Q: What does r2SCAN+rVV10 give for the band of the bend of OH bonded to Si (mixed with the Si-O stretch of OH bonded to Si; motion of the slab's own bonds; the higher in wavenumber of 2 such; 2 modes per cell) at the reacting site after the step Y-O-H* + HfCl4 → Y-O-HfCl3* + HCl (earlier: YCp3 binds at O-H and loses Cp as CpH, then H2O replaces the grafted group's Cp with OH, releasing CpH (twice)) on (101) surface of α-cristobalite SiO2 with 4.9 Q³ silanols/nm² (cell covering 1.6 square nanometres) (remark: such values missed their lab check in r2SCAN+rVV10; one OH had gained or lost an atom beforehand, which the equation doesn't show; the product may have lower forms)?
A: The intensity-weighted centroid of the harmonic frequencies is 956 cm-1.

Q: What does rev-vdW-DF2 give for the band of the bend of OH bonded to Si (4 modes per cell) at the reacting site after the step O-H* + SiMe3(NMe2) → O-SiMe3* + HNMe2 on (111) face of silicon with one OH grafted onto each outermost silicon atom (cell covering 1.2 square nanometres) (remark: an idealized termination; the product may have lower forms)?
A: The intensity-weighted centroid of the harmonic frequencies is 915 cm-1.

Q: What does rev-vdW-DF2 give for the band of the antisymmetric W-F stretch of F bonded to W (mixed with the W-O stretch of OH bonded to Ga and W; the lower in wavenumber of 2 such; one mode per cell) at the reacting site before the step O-WF5* + H2O → O-WF4(OH)* + HF (earlier: WF6 binds at O-H and loses F as HF) on amorphous InGaZnO4 with 6.9 OH/nm² (cell covering 1.2 square nanometres) (remark: such values missed their lab check in r2SCAN+rVV10; one small patch, and a learned potential made the glass; less sure, as it couples to atoms that were held)?
A: The harmonic frequency is 519 cm-1.

Task: estimate the DFT-PBEsol result for the band of the antisymmetric deformation of CH3 bonded to N (mixed with the umbrella of CH3 bonded to N; the highest in wavenumber of 3 such; one mode per cell) at the reacting site after the step SiMe3(NMe2) → SiMe3* + NMe2* on Ru(0001), with a quarter layer of O in hcp hollows (2×2) (1.0 nm² cell) (remark: such values missed their lab check in r2SCAN+rVV10; the product may have lower forms).
Answer: harmonic frequency 1529 cm-1

Q: What does rev-vdW-DF2 give for the band of the bend of OH bonded to two Hf (mixed with the bend of SiH bonded to Hf and two O; the 2nd highest in wavenumber of 4 such; one mode per cell) at the reacting site after the step O-H* + SiH3(NSi2H6) → O-SiH3* + disilazane on hydroxylated monoclinic HfO2(-111) slab carrying 2.3 bridging and 2.3 terminal OH groups per square nanometer (cell covering 1.3 square nanometres) (remark: such values missed their lab check in r2SCAN+rVV10; the product may have lower forms)?
A: The harmonic frequency is 913 cm-1.